Simulation summary

formula & space group & case & method & remark & result \\
\hline
Sc$_{3}$NiSi$_{3}$ & C2/m & after r2SCAN structural relaxation, unit cell with b < a < c & r²SCAN & - & average carrier speed at the Fermi level 3.07 ×10⁵ m/s \\
adsorbate-free Mo(110) & - & F atom (bonded to 3 Mo of the surface; one of 2 alike) of reacted MoF6 (split into F4Mo (on Mo) and 2 × F (on Mo)), 0.89 nm⁻² coverage & PBEsol ΔSCF on r²SCAN+rVV10 geometries & not checked against measurements; other products may be lower & ΔE$_{B}$(F 1s) relative to Mo-bonded F in MoF$_{6}$ gas with the surface's pre-adsorption work function added -3.63 eV \\
near-interface V_O, a-Al$_{2}$O$_{3}$ on bixbyite In$_{2}$O$_{3}$(001) & - & 0.1 Å into the amorphous Al2O3 from interface 1, total charge +1, reaction: H in the O vacancy → the vacancy + H on a nearby anion & r²SCAN & one path at one site in one model; only H's modes are counted; not checked against measurements & zero-point energy correction to the forward activation energy, with hydrogen -0.064 eV; forward-barrier shift from zero-point motion with deuterium -0.046 eV; zero-point vibrational energy correction to the reverse activation barrier, ordinary hydrogen (¹H) -0.197 eV; ZPE(transition state) − ZPE(final state) for deuterium -0.139 eV; zero-point energy of the products minus that of the reactants, with hydrogen 0.133 eV; zero-point energy correction to the reaction energy, with deuterium 0.094 eV \\
gaseous AlH2(NHtBu)⁻ & - & doublet, anion of: (tert-butylamido)dihydridoaluminium & ωB97X-D3(BJ) & the ion is at best metastable & Al(center)–H(ligand) distance 1.634 Å; aluminum–nitrogen distance 1.864 Å; H-Al-H bond angle 113 deg; smallest H–Al–N bond angle 105 deg; maximum bond angle θ(H-Al-N) 112 deg \\
La/Ta-codoped HfO$_{2}$ in the antipolar Pbca phase, 12.5 cation% La and 12.5 cation% Ta & - & zero stress, one Hf$_{24}$La$_{4}$Ta$_{4}$O$_{64}$ special quasirandom structure (SQS) & HSE06 on r²SCAN+rVV10 geometries & not checked against measurements & computed band-gap energy (counting any defect levels) 4.79 eV \\
gas-phase reaction MoOBr2 → MoOBr + Br & - & - & rev-vdW-DF2//PBE0-D3(BJ) & not checked against measurements & reaction enthalpy Δ$_{r}$H at T = 298 K 381.8 kJ mol⁻¹ \\
Si–Ge bond cleavage in Si(GeH$_{3}$)F$_{2}$-GeH$_{3}$ (a cluster model of SiGe) by F⁻ in aqueous solution & - & extra explicit waters: 3, etchant: 1 M, mechanism: associative & ωB97M-V/C-PCM//B3LYP-D4 & this method missed its lab check; the change with temperature is unreliable; ωB97M-V's barriers for Ge and SiGe are far above those from measured etch rates & log10 of the pseudo-first-order Eyring rate constant per bond in s⁻¹ at 80 °C and 1 mol/L etchant 5.5 \\
reaction Rh(C2H4)2(Cp)* → Rh(C2H4)(Cp)* + C2H4* on Rh(111) precovered with 5.1 H per nm² & - & lateral cell area: 1.57 nm² & harmonic transition-state theory on optB88-vdW//rev-vdW-DF2 & the same calculation in rev-vdW-DF2 missed its lab check on clean surfaces' barriers; a lower path, on which other bonds change too, may exist; only an estimate, as no saddle converged; may be too fast, as any rise to the separated fragments isn't counted & log10 of the rate constant of the forward reaction in s⁻¹ at 200 °C 4.6; log10 of the rate constant of the forward reaction in s⁻¹ at 300 °C 6.5; log10 of the rate constant of the forward reaction in s⁻¹ at 400 °C 7.9 \\
gaseous SeMe(hmds) & - & hmds: bis(trimethylsilyl)amido & PBE0-D3(BJ) & - & permanent electric dipole moment 0.88 D; highest occupied molecular orbital (HOMO) energy -6.17 eV; computed HOMO–LUMO gap 5.87 eV; ZPE 699.6 kJ mol⁻¹; standard-state entropy at 298 K 585 J/(mol K); harmonic wavenumber of the strongest infrared band 988 cm^-1 \\
bare Ru(0001) & - & N atom (bonded to 2 C and Zr, and to Ru of the surface; one of 3 alike) of intact adsorbed ZrCp(NMe2)3, coverage 0.99 per nm² & r²SCAN ΔSCF on r²SCAN+rVV10 geometries & not checked against measurements & ΔE$_{B}$(N 1s) relative to N bound to 2 C and Zr in CpZr(NMe2)3 vapor, vacuum-referenced by adding the adsorbate-free surface's work function 0.99 eV; initial-state part of the N 1s shift (relative to N bonded to 2 C and Zr in gaseous ZrCp(NMe2)3, after adding the adsorbate-free surface's work function) 3.20 eV; final-state (screening) part of the N 1s shift (relative to N bonded to 2 C and Zr in gaseous ZrCp(NMe2)3, after adding the adsorbate-free surface's work function) -2.21 eV \\
the Ti adatom on Si/Ti-terminated Mn5Si3-type Ti5Si3(0001) & - & ideal cut, lowest-energy termination & RPBE & not checked against measurements; uses lower magnetic states in which it wasn't relaxed & effective energy of formation at 300 °C with respect to the bulk stoichiometric crystal 0.12 eV \\
HfO$_{2}$:Si (3.12 cat%) in the monoclinic P21/c phase & - & zero stress, one Hf$_{31}$SiO$_{64}$ special quasirandom structure (SQS) & r²SCAN & not checked against measurements & ΔE relative to the polar Pca2_1 phase -59.4 meV per formula unit \\
Si substituting for Se in free-standing monolayer 2H-MoSe$_{2}$ & - & - & rev-vdW-DF2 & - & favoured charge state q for E$_{F}$ in the middle of the gap 0.00 e \\
baddeleyite (ZrO$_{2}$) & - & complex of a substitutional F impurity at the O site and interstitial H, lowest formation energy configuration for each q & HSE & the pair may not be bound; not checked against measurements & ε(+2/0) − E$_{VBM}$ at ΔV/V = -1.5% (hydrostatic) 3.800 eV; ε(+2/0) − E$_{VBM}$ at ΔV/V = +1.5% (hydrostatic) 3.801 eV; CTL (+2/0) referenced to the valence band edge, +2% in-plane biaxial strain on (001) 3.775 eV; (+2/0) charge transition level above the VBM at -1% strain under uniaxial stress along [100] 3.826 eV; (+2/0) charge transition level above the VBM at +1% strain under uniaxial stress along [100] 3.759 eV \\
gaseous RhF2(OH)⁻ & - & doublet, anion of: difluoro(hydroxo)rhodium & ωB97X-D3(BJ) & - & maximum Hirshfeld spin population on a single F atom 0.06; Hirshfeld fragment spin population ρ$_{spin}$ of the hydroxo ligand 0.11 \\
amorphous SiO$_{2}$ with 4.1 OH groups/nm² & - & surface O atom (bonded to Si, and to Si of the adsorbate; 0.2 Å below the adsorbate-free surface's top heavy atom) beside reacted SiF2 (inserted into a surface Si-O bond), 0.69 nm⁻² coverage & r²SCAN on r²SCAN+rVV10 geometries & one small patch, and a learned potential made the glass; the surface is metastable, as it has a lower form; other products may be lower & initial-state Bader charge of O (no core hole) -1.60 e; Bader charge on core-ionised O, counting the hole's positive charge -0.89 e \\
gas-phase ligand exchange Pt(MeCp)(CH3)3 + Si2H6 → PtH(MeCp)(CH3)2 + CH3SiH2SiH3 & - & - & PW6B95-D3(BJ)//ωB97X-D3(BJ) & not checked against measurements & enthalpy change of the reaction at 298 K -51.3 kJ mol⁻¹ \\
in-layer W interstitial defect in free-standing ML 2H-WSe$_{2}$ & - & - & HSE & the same atoms are lower as another defect; such values missed their lab check & transition level ε(+1/0) measured from the VBM 0.53 eV; transition level ε(+1/0) measured down from the CBM 1.55 eV; absolute (+1/0) transition level (vacuum level = 0) -4.95 eV; transition level ε(0/−1) measured from the VBM 1.86 eV; transition level ε(0/−1) measured down from the CBM 0.21 eV; absolute (0/-1) transition level (vacuum level = 0) -3.61 eV \\
2×1-reconstructed (100) face of silicon with each row consisting of identically oriented NH$_{2}$–Si–Si–H dimers & - & band of the umbrella of CH3 bonded to Si (3 modes per cell) at the reacting site after the step N-H* + SiMe3(NMe2) → N-SiMe3* + HNMe2, A$_{cell}$ = 1.2 nm² & r²SCAN+rVV10 & the product may have lower forms & harmonic frequency ω of the band's lowest-frequency mode 1258 cm^-1; harmonic wave number of the uppermost mode in the band 1269 cm^-1 \\
rhombohedral AlF$_{3}$ & - & substitutional C impurity at the F site, μ$_{i}$ = μ$_{i}$(pure element) for every species & rev-vdW-DF2 with HSE06 band edges & not checked against measurements & E$_{form}$ (E$_{F}$ at midgap) 10.90 eV; favored charge state for the Fermi level at the gap center 0.00 e \\
amorphous InGaZnO$_{4}$ with 6.9 OH/nm² & - & reaction O-WF5* + H2O → O-WF4(OH)* + HF (co-reactant's ligand exchange; following O-H* + WF6 → O-WF5* + HF; the grafted W is bonded to one O and one OH of the surface), lateral cell area of 1.16 nm² & ωB97M-V//r²SCAN+rVV10 & not checked against measurements; one patch of a glass that a learned potential made & binding energy before reaction (negative if bound) -0.93 eV; reaction energy from separated reactants to separated products -0.03 eV; ΔE$_{rxn}$ from the separated reactants to the adsorbed products, prior to desorption -0.47 eV; energy cost of desorbing the gaseous product from the surface 0.45 eV \\
amorphous Ga$_{2}$O$_{3}$ with one O atom replaced by F & - & in place of an O atom that had three Ga neighbors at 1.83, 1.91 and 1.92 Å, Fermi level at the bottom of the conduction band, with 1/2 F$_{2}$ and 1/2 O$_{2}$ as references & HSE06 (relaxed in HSE06) & a learned potential made the glass; not checked against measurements; one site in one model & energy of formation for charge state +1 0.78 eV \\
third transition state in the aqueous cleavage of the Si-Cl bond of SiCl3-Cl by water (helped by HF) & - & 3 further explicit waters, etchant at 1 mol/L, associative path; at this point: Si-F breaks and 2 H transfers & ωB97M-V/SMD//B3LYP-D4 & - & WBI of the Si–Cl bond to the leaving group 0.72; IAO charge on the central Si atom 1.28 e; IAO charge q(Cl) of the leaving atom -0.42 e \\
alpha-Al$_{2}$O$_{3}$ & R-3c & substitutional P impurity at the Al site, μ$_{i}$ = μ$_{i}$(pure element) for every species & HSE & not checked against measurements & E$_{form}$ (E$_{F}$ at midgap) 6.37 eV; favored charge state for the Fermi level at the gap center 2 e; formation energy in the +2 charge state with the Fermi level at the valence band maximum -1.74 eV; formation energy in the 0 charge state with the Fermi level at the valence band maximum 7.73 eV; formation energy in the -1 charge state with the Fermi level at the valence band maximum 13.84 eV; formation energy in the -2 charge state with the Fermi level at the valence band maximum 19.98 eV \\
amorphous Ta2O5 with 4.7 OH per nm² & - & reaction BuSH → SBu* + H* (by S-H scission; BuSH = butanethiol), 1.27 nm² cell, gas at 10 Pa & transition-state theory on rev-vdW-DF2//r²SCAN+rVV10 & this method missed its lab check on sticking probabilities; one patch of a glass that a learned potential made; the slab has a lower form; with estimated vibrations & common logarithm of the forward reaction rate coefficient (per second, from the adsorbed state) at 250 °C 5.8 \\
gaseous SnCl3(SH) & - & - & PBE0-D3(BJ) & - & permanent electric dipole moment 1.68 D; highest occupied molecular orbital (HOMO) energy -8.49 eV; computed HOMO–LUMO gap 5.61 eV; ZPE 33.4 kJ mol⁻¹; standard-state entropy at 298 K 400 J/(mol K); harmonic wavenumber of the strongest infrared band 392 cm^-1 \\
SiO$_{2}$ on fully strained Si$_{0.75}$Ge$_{0.25}$(110) (a$_{∥}$ = a_Si) & - & Si dangling bond (backed by three Si, a centre of the Pb family) near the interface, 0.7 Å into the Si0.75Ge0.25 from interface 2, total charge +1, reaction: Si-H + H on an anion → bare Si + H2 & r²SCAN & one path at one site in one model; the H2 is bound to the site; only H's modes are counted; the same calculation in HSE06 missed its lab check & zero-point energy correction to the forward activation energy, with hydrogen -0.131 eV; forward-barrier shift from zero-point motion with deuterium -0.092 eV; zero-point vibrational energy correction to the reverse activation barrier, ordinary hydrogen (¹H) -0.016 eV; ZPE(transition state) − ZPE(final state) for deuterium -0.011 eV; zero-point energy of the products minus that of the reactants, with hydrogen -0.114 eV; zero-point energy correction to the reaction energy, with deuterium -0.081 eV \\
clean Si(001)-2×1, calculated in a cell of four dimers & - & neutral C atom on Si's site, lateral cell size 1.18 nm² & HSE06-D3(BJ)//r²SCAN+rVV10 & r2SCAN+rVV10 missed its lab check & segregation energy from the ninth atomic layer to the top atomic layer (negative if favourable) -0.76 eV; segregation energy from the ninth atomic layer to the third atomic layer (between the dimer rows) (negative if favourable) 0.51 eV; segregation energy from the ninth atomic layer to the third atomic layer (under a dimer row) (negative if favourable) -0.59 eV; segregation energy from the ninth atomic layer to the fourth atomic layer (between the dimer rows) (negative if favourable) 0.42 eV; segregation energy from the ninth atomic layer to the fourth atomic layer (under a dimer row) (negative if favourable) -0.66 eV; segregation energy from the ninth atomic layer to the sixth atomic layer (negative if favourable) -0.05 eV \\
Zr_N in free-standing monolayer β-ZrNCl & - & - & HSE & depends on the cell's size; the carrier is lower when delocalised; the same atoms are lower as another defect; such values missed their lab check & transition level ε(0/−1) measured from the VBM 3.37 eV; transition level ε(0/−1) measured down from the CBM -0.48 eV; absolute (0/-1) transition level (vacuum level = 0) -4.06 eV \\
conversion of [Sb(C$_{4}$H$_{4}$O$_{6}$)(OH)(H$_{2}$O)] to [Sb(C$_{4}$H$_{3}$O$_{6}$)(OH)]⁻ in water by H⁺ dissociation coupled with H$_{2}$O elimination & - & ligand, in any protonation state: L-tartrate & PBE0-D3(BJ)/SMD//B3LYP-D4 with no outer waters and a literature proton hydration energy & the same calculation in ωB97M-V/SMD missed its lab check; the method's mean absolute error on like measurements is 4.1 log units & pK_a at 25 °C 4.2 \\
Ba-substituted perovskite SrTiO$_{3}$ (6 Ba on Sr sites per 8 formula units) & - & stress-free SQS, one configuration, sp. gr. Cm, pseudocubic c ≥ b ≥ a & DFT-LDA & not checked against measurements; omits the quantum motion that keeps real SrTiO3 non-polar; includes local shifts around the defects & mean polar off-centring of titanium along the a axis 0.055 Å; polar displacement parallel to b averaged over titanium sites 0.067 Å; avg. Ti polar shift ∥ c 0.067 Å \\
P21/c HfO$_{2}$ with 12.5% of the cations replaced by Tm, charge-balanced by O vacancies at 3.12% site concentration & - & zero stress, one Hf$_{28}$Tm$_{4}$O$_{62}$ special quasirandom structure (SQS) & r²SCAN+rVV10 & not checked against measurements & smallest pseudocubic lattice constant 5.136 Å; intermediate pseudocubic lattice parameter 5.191 Å; longest pseudocubic axis 5.293 Å \\